Formula, Space group, System, Theory, Remark, Result
V2TaC2, "Immm, no. 71", -, HSE06, -, density of states N(E) averaged over approximately EF ± 0.2 eV 0.302 states/eV per atom; VRH shear modulus G 135.4 GPa; Young's modulus E in the Hill approximation 345.6 GPa; ν (Hill average) 0.276; polycrystalline longitudinal sound velocity 6.933 km/s; vt (polycrystal) 3.855 km/s
Nb2Ta2CN, "P3m1, no. 156", -, PBEsol, -, density of states N(E) averaged over approximately EF ± 0.2 eV 0.387 states/eV per atom
Ga2PtSrSi, "I4mm, no. 107", pressure: 2.5 GPa, SCAN, -, density of states N(E) averaged over approximately EF ± 0.2 eV 0.365 states/eV per atom
CuZnTe2, P3m1, -, SOGGA, -, density of states N(E) averaged over approximately EF ± 0.2 eV 0.477 states/eV per atom; Fermi-surface average of vF 4.938 10⁵ m/s
TiCu2N2, "P-3m1, no. 164", -, mTASK, -, density of states N(E) averaged over approximately EF ± 0.2 eV 0.162 states/eV per atom
ordered GaAs0.8Sb0.2, "R-3m, no. 166", same cell size and shape as In5As4Sb, LDA, doubtful, density of states N(E) averaged over approximately EF ± 0.2 eV 0.437 states/eV per atom
A15 PtMo3, "Pm-3n, no. 223", -, HSE06, doubtful, density of states N(E) averaged over approximately EF ± 0.2 eV 0.684 states/eV per atom
Pu2Pt2Sn, P4/mbm, -, HSE06, -, density of states N(E) averaged over approximately EF ± 0.2 eV 0.451 states/eV per atom; spin polarization near the Fermi level 28.36 %; largest on-site spin moment 4.785 μ_B
Mo3W3Si2, R32, +2% biaxial strain in the (0001) plane, optB88-vdW, -, density of states N(E) averaged over approximately EF ± 0.2 eV 0.472 states/eV per atom
GaIr, "R-3m, no. 166", -, r2SCAN, -, density of states N(E) averaged over approximately EF ± 0.2 eV 0.581 states/eV per atom; Fermi-surface average of vF 6.552 10⁵ m/s; ΔE relative to Pnma 55.76 meV atom⁻¹
Mo3W2Nb4, "P-3m1, no. 164", (0001) in-plane biaxial strain of -1%, r2SCAN, doubtful, density of states N(E) averaged over approximately EF ± 0.2 eV 0.544 states/eV per atom
Cr2MoVN4, P-6m2, -0.75% biaxial strain in the (0001) plane, vdW-DF2, -, density of states N(E) averaged over approximately EF ± 0.2 eV 0.566 states/eV per atom; strain energy Es 2.002 meV atom⁻¹; mean in-plane normal stress in the tension-positive convention -4.450 GPa
WTi2Al3, Amm2, -, r2SCAN, -, density of states N(E) averaged over approximately EF ± 0.2 eV 0.626 states/eV per atom
RhNiHf2, "P4/mmm, no. 123", -, r2SCAN, -, density of states N(E) averaged over approximately EF ± 0.2 eV 0.885 states/eV per atom; single-crystal elastic constant C11 182.3 GPa; single-crystal elastic constant C12 182.1 GPa; single-crystal elastic constant C13 160.3 GPa; single-crystal elastic constant C33 222.5 GPa; single-crystal elastic constant C44 50.25 GPa
AlNi4Zr5, "P4/m, no. 83", "+1.6% strain along the [110] axis, no transverse cell relaxation", LDA, -, density of states N(E) averaged over approximately EF ± 0.2 eV 0.717 states/eV per atom
ZnPd4Sr2Ge3, "P-4m2, no. 115", same cell size and shape as Sr2Pd4ZnSi3, WC, -, density of states N(E) averaged over approximately EF ± 0.2 eV 0.499 states/eV per atom
Au2VNb3, "P1, no. 1", -, HSE06, -, density of states N(E) averaged over approximately EF ± 0.2 eV 0.493 states/eV per atom
GaNb2, "I4/mmm, no. 139", same cell size and shape as Nb2Sn, MS0, -, density of states N(E) averaged over approximately EF ± 0.2 eV 1.064 states/eV per atom; Fermi-surface average of vF 2.548 10⁵ m/s
CSe2, P-3m1, -, rev-vdW-DF2, -, density of states N(E) averaged over approximately EF ± 0.2 eV 0.618 states/eV per atom; Fermi-surface average of vF 5.816 10⁵ m/s; ΔE relative to Cmce 597.2 meV atom⁻¹
Ca2Rh3Pt, R-3m, at 2.5 GPa, r2SCAN, -, density of states N(E) averaged over approximately EF ± 0.2 eV 0.726 states/eV per atom
GaRhMo3V3, "R3, no. 146", -, PBEsol, -, density of states N(E) averaged over approximately EF ± 0.2 eV 1.286 states/eV per atom
Ti2AlSi2, Immm, -, PBEsol, -, density of states N(E) averaged over approximately EF ± 0.2 eV 0.509 states/eV per atom; VRH shear modulus G 88.64 GPa; Young's modulus E in the Hill approximation 220.3 GPa; ν (Hill average) 0.243; polycrystalline longitudinal sound velocity 8.051 km/s; vt (polycrystal) 4.692 km/s
Pt2NiAgAl6, P3m1, -, HSE06, -, density of states N(E) averaged over approximately EF ± 0.2 eV 0.164 states/eV per atom
Pd2Nb, "Immm, no. 71", (001) in-plane biaxial strain of +2.4%, PBEsol, -, density of states N(E) averaged over approximately EF ± 0.2 eV 0.641 states/eV per atom; Fermi-surface average of vF 5.238 10⁵ m/s; strain energy Es 20.97 meV atom⁻¹; mean in-plane normal stress in the tension-positive convention 8.812 GPa
CdPd5Sb, "P4/mmm, no. 123", -, PBEsol, -, density of states N(E) averaged over approximately EF ± 0.2 eV 0.374 states/eV per atom
SnVS2Se2, "P-3m1, no. 164", same cell size and shape as NbSnS2Se2, rev-vdW-DF2, -, density of states N(E) averaged over approximately EF ± 0.2 eV 0.300 states/eV per atom; spin polarization near the Fermi level 78.50 %; largest on-site spin moment 1.173 μ_B
Sn2Co2Au, "Pmma, no. 51", same cell size and shape as CuCo2Sn2, PBEsol, -, density of states N(E) averaged over approximately EF ± 0.2 eV 0.635 states/eV per atom; spin polarization near the Fermi level -12.24 %; largest on-site spin moment 0.236 μ_B
CuAgSe6, "C2/m, no. 12", -, vdW-DF2, -, density of states N(E) averaged over approximately EF ± 0.2 eV 0.357 states/eV per atom
MnScLi2Se4, "P2/m, no. 10", -, MGGAC, -, density of states N(E) averaged over approximately EF ± 0.2 eV 0.232 states/eV per atom; spin polarization near the Fermi level 99.94 %; largest on-site spin moment 4.115 μ_B
AlCr6P, "Pm-3, no. 200", -, AM05, -, density of states N(E) averaged over approximately EF ± 0.2 eV 0.645 states/eV per atom
Cu3SbS4, "P-43m, no. 215", (110) in-plane biaxial strain of -3%, SOGGA, -, density of states N(E) averaged over approximately EF ± 0.2 eV 0.234 states/eV per atom
PdLi2Sr, "Cmcm, no. 63", -, PBEsol, -, density of states N(E) averaged over approximately EF ± 0.2 eV 0.386 states/eV per atom; VRH shear modulus G 13.56 GPa; Young's modulus E in the Hill approximation 35.05 GPa; ν (Hill average) 0.292; polycrystalline longitudinal sound velocity 3.490 km/s; vt (polycrystal) 1.891 km/s